Computed values

Calculations on La$_4$Pt$_2$CuAg$_5$ (Fmm2) with DFT-r2SCAN yield an average distance between Ag and its 3 nearest neighbours of 2.705 Å.